With r²SCAN ΔSCF on r²SCAN+rVV10 geometries, we obtain for an F atom (bonded to Mo; F-Mo 1.81 Å) of intact adsorbed MoF6 on monoclinic HfO2(-111) fluorinated to 18.3 F atoms/nm² (surface coverage 0.76 nm⁻²) (remark: not checked against measurements; the surface is metastable, as it has a lower form; a bond of the surface opens) an initial-state part of the F 1s shift (relative to F bonded to Mo in gaseous MoF6) of 1.55 eV.